Simulation summary

Crystal & Symmetry & System & Theory & Remark & Result \\
\hline
Li13Sn2 & P-3m1 & - & DFT-PBE & - & heat of formation -0.23 eV per atom \\
W₄Re₂C₅ & R3̄m & - & DFT-r2SCAN & - & magnetic moment per atom 0.00 μB/atom \\
Tl₃TaTe₄ & I4̄3m & - & r2SCAN with spin-orbit coupling & - & VBM spin splitting (r2SCAN) 0.000 meV; spin splitting at the bottom of the conduction band with the r2SCAN meta-GGA 152 meV; αR (CBM, r2SCAN) 1.46 eV Å; single-axis share of the spin texture at the conduction band minimum in r²SCAN 100 %; overall single-axis fraction of the CBM spin texture (r2SCAN) 33 % \\
RbNaVSe₃ & C2/c & - & r2SCAN+rVV10 & the magnetic order is undecided & maximum on-site magnetic moment 1.10 μ_B; spontaneous magnetization 0.07 T; energy advantage of parallel spin alignment over the best alternative arrangement 0.0 meV per magnetic atom \\
ThRuGa & P6̄2m & - & DFT-r2SCAN & - & magnetic moment per atom 0.00 μB/atom \\
Li3N4 & I4/mmm & - & DFT-r2SCAN & - & magnetic moment per atom 0.00 μB/atom \\
Ba₂TaMoO₆ & P4/mmm & - & DFT-r2SCAN & - & mass density 7.83 g/cm3; energy of cohesion 6.45 eV per atom \\
MgCr2O7 & Ama2 & - & DFT-PBE & - & mass density 1.23 g/cm3; energy above the convex hull of competing phases 24 meV atom⁻¹; energy of cohesion 5.09 eV per atom \\
LiTe & P63/mmc & - & DFT-r2SCAN & - & average volume per atom 25.9 Å3/atom \\
La3Rh3B2 & P-62m & no spin & DFT-r2SCAN & - & average volume per atom 20.7 Å3/atom \\
CoO(OH) & R3m & - & r2SCAN+rVV10 & - & calculated E_gap 1.71 eV \\
N₂IO₆Br & C2 & - & DFT-HSE06 & - & calculated E_gap 3.57 eV \\
TiFe₂P₂ & P3̄m1 & - & DFT-r2SCAN & - & average volume per atom 13.5 Å3/atom \\
S₂Br₂ & Aea2 & - & r2SCAN+D4 & - & mass density 3.14 g/cm3; energy above the convex hull of competing phases -21 meV atom⁻¹ \\
Hf2BeAl3 & P63/mmc & - & DFT-r2SCAN & - & mass density 7.68 g/cm3; energy above the convex hull of competing phases 31 meV atom⁻¹; energy of cohesion 4.97 eV per atom; N(EF) 0.44 per eV per atom \\
LiMn₂AgSb₂ & P4₂22 & - & DFT-r2SCAN & - & heat of formation -0.27 eV per atom \\